(100) L21 Co2ZnGe surface, a half layer of ZnGe termination above 2 Co; r²SCAN; surface energy: 2.09 J/m2
(110) defect chalcopyrite ZnAl2Se4 surface, a half layer of AlSe2 termination above ZnAlSe2; r²SCAN; surface energy: 0.70 J/m2
rutile GeO2, Cu_i migration, 2+ charge state, unpaired electrons: 1; RPA+ on r2SCAN's orbitals (remark: this method missed its lab check); migration barrier (along [0 0 1]): 0.35 eV
(021) InAl7N8 surface in Cm, InAl3N4 termination above N, from the bulk band edges; r²SCAN; ionization energy: 5.68 eV
cubic perovskite BaZrO3, Zr-site vanadium; HSE; transition level above valence band (+1/0): 1.85 eV; transition level below conduction band (+1/0): 2.84 eV; transition level above valence band (0/-1): 2.57 eV; transition level below conduction band (0/-1): 2.12 eV; transition level above valence band (-1/-2): 3.88 eV; transition level below conduction band (-1/-2): 0.81 eV
(101) V5SiB2 T2 phase surface, B termination above V and V; r²SCAN; work function: 4.38 eV
BaSn0.7Zr0.3(PO4)2 in C2/m, random mixed crystal; HSE; calculated band gap with spin-orbit coupling: 6.07 eV; calculated least direct gap: 6.21 eV; calculated gap bowing: -0.26 eV
beta-WB in Cmcm, dilute Rh solute; r²SCAN (remark: it replaces W; with a chemical potential of -0.35 eV for the replaced atom); heat of solution from its element: 0.26 eV
GaN, H_i–Sn_Ga; HSE; metastable transition level above valence band (+2/+1): 2.56 eV; metastable transition level below conduction band (+2/+1): 0.63 eV; metastable transition level above valence band (+1/0): 1.63 eV; metastable transition level below conduction band (+1/0): 1.57 eV
Ag2SnSeS2 in Cmc21, Al on Sn's site; HSE; transition level above valence band (0/-1): 0.07 eV; transition level below conduction band (0/-1): 0.97 eV
BaZn3(BO3)2F2 in P-3, (0001) surface, ending in half a plane of Ba over F; r²SCAN; surface energy: 0.60 J/m2
(100) YSc surface in Pmma, YSc termination above YSc; r²SCAN; surface energy: 1.11 J/m2
chalcopyrite ZnSiAs2, point defect Si_Zn; r2SCAN with HSE06 band edges; emission width at 300 K (hole capture at charge +1): 0.31 eV
Cu2MgSiSeS3 in Cm, point defect F_S, 2a position with (x, y, z) = (0.89, 0, 0.73); DD-RSH-CAM; transition level above valence band (+1/-1): 2.14 eV; transition level below conduction band (+1/-1): 1.23 eV
(001) CuCrZrS4 surface in Imma, Cu termination above Cr2S4, from the bulk band edges; HSE; ionization energy: 5.93 eV
BaTiO3 in C2221, point defect O_i, optimal growth conditions for forming the defect; r2SCAN with HSE06 band edges (remark: further charges may be stable); formation energy with Fermi level at valence band top (charge 0): 2.69 eV; formation energy with Fermi level at valence band top (charge -2): 7.24 eV